First-principles data

Ti₅In (space group Amm2), (010) surface, 5.9 Å thick layer | GGA-PBEsol (remark: doubtful: the cells may differ in a second way, such as a distortion that only some of them made, so their differences needn't come from the stated change) | electron work function: 3.89 eV
Sc5SeS5 (space group C2/m), (100) surface, 10.9 Å film | r2SCAN meta-GGA | electron work function: 3.40 eV
ScHfNi, film, in (001) orientation,, slab thickness of about 8 Å, surface indexed in the ordered cell | TASK | electron work function: 2.38 eV
Mo2ReSe6 (space group Cm), sheet, 2 layers | DFT-LDA | electron work function: 4.29 eV
Ba2Au6ZnGa (space group R-3m), (10-10) surface, 7.9 Å film | r2SCAN meta-GGA | electron work function: 3.73 eV
Ca₂Cu₃ (space group P-3m1), (10-10) surface, 10.6 Å thick layer | HSE06 hybrid DFT | electron work function: 3.13 eV
Sc₆RhAs₂ (space group P-62m), (10-10) surface, 19.0 Å thick layer | rev-vdW-DF2 | electron work function: 3.04 eV
Sc₆PdSi₂ (space group P-62m), (10-10) surface, 18.9 Å thick layer | MS1 | electron work function: 2.80 eV
Ru4PdSi5 (space group P4/mmm), (110) surface, 4.1 Å film | optB88-vdW | electron work function: 5.11 eV
HfTi₃As₂P₂ (space group P3m1), (11-20) surface, 8.9 Å thick layer | r2SCAN+rVV10+SOC | electron work function: 4.27 eV
MnCu₂Ga (space group Fm-3m), (110) surface, 6.2 Å thick layer | GGA-PBEsol | electron work function: 4.67 eV
Y2Pt6Si (space group R-3m), (0001) surface, 17.3 Å film | r2SCAN meta-GGA | electron work function: 4.77 eV